Calculated properties

crystal, functional, remark, thermodynamic threshold (T = 0 K) [eV]
gas-phase dissociative ionization e⁻ + GeH2Me2 → GeH2Me + CH3⁺ + 2 e⁻, PBE0-D3(BJ)//ωB97X-D3(BJ), not checked against measurements, 13.27